Computed values

Formula & Symmetry & Method & Mixing energy relative to InGa3As2P2 and InAl3As2P2 in the Pmm2 structure [meV/atom] \\
\hline
InAl2GaAs2P2 & Pmm2 & OFR2 & -0.037 \\